First-principles data

formula & symmetry & functional & electronic density of states near the Fermi level (within about 0.2 eV) [states/eV per atom] \\
\hline
Ca2Ir2Al3 & C2/m & r²SCAN & 0.434 \\